Computed values

Ni$_{2}$PtMo (space group I4/mmm), neutral Ni-site vacancy, relative to the pure elements, supercell of 32 atoms; optB88-vdW (remark: doubtful: it includes the strain energy of another functional's geometry); defect formation energy 1.5 eV
Sn$_{2}$KI$_{5}$ (space group Fmmm), In-for-Sn substitution, substitution level 1/8; AM05 (remark: doubtful: the cells may differ in a second way, such as a distortion that only some of them made, so their differences needn't come from the stated change); calculated widest gap near the Fermi level 1.244 eV; calculated gap between filled and empty levels 0.000 eV
Fe$_{3}$Mn (space group P4/mmm); MACE-MPA-0 (machine-learned potential); volume 11 Å³/atom
In2Al2N3P (space group Pm), neutral N vacancy (site 1 of 3), 32-atom cell, from the pure elements; r²SCAN+SOC (remark: doubtful: it includes the strain energy of another functional's geometry); defect formation energy 1.4 eV
InCuAgHf, film, in (110) orientation,, about 14 Å thick, with gold in place of the outermost silver; DFT (r2SCAN); work function 4.5 eV
Ti$_{2}$HfSiO$_{8}$(0 1 0) surface (space group Imm2), 9.7 Å slab; N12-SX; ionization energy 7.9 eV
AlCuZr (space group P$\bar{6}$2m); BEEF-vdW; density of states within about 0.2 eV of the Fermi level 0.443 states/eV per atom
PtCo5Al6 (space group Cmmm); DFT (r2SCAN); density of states within about 0.4 eV of the Fermi level 0.370 states/eV per atom; spin polarisation near the Fermi level 44.14 %; largest spin moment on one atom 0.690 μB
GaTi$_{2}$C(11$\bar{2}$0) surface (space group R3m), 7.6 Å slab; optB88-vdW; work function 3.1 eV
MgCd2SSe2 (space group Immm), (001) surface, 11.7 Å film; DFT (r2SCAN); surface energy 0.6 J/m2
Ga$_{5}$CuCo$_{4}$ (space group P4/mmm); DFT (PBEsol); volume 12 Å³/atom
Sr2Sn (space group Pnma), (001) surface, 15.0 Å film; DFT (r2SCAN); ionization energy 2.6 eV
IrPTe(0 0 1) surface (space group P2$_{1}$/c), 12.1 Å slab; hybrid DFT (HSE06) (remark: doubtful: it includes the strain energy of another functional's geometry); surface energy 1.1 J/m2
In2AlAs3 (space group P63mc), neutral As-on-In antisite (site 2 of 2), 36-atom cell, from the pure elements; PET-OMAD-S (machine-learned potential); defect formation energy 1.6 eV
AlZnCuPd, film, in (110) orientation,, ≈11-Å-thick layer; optB86b-vdW; work function 4.9 eV
In3Al2P5 (space group Cm), (010) surface, 8.1 Å film; hybrid DFT (HSE06); electron affinity 3.8 eV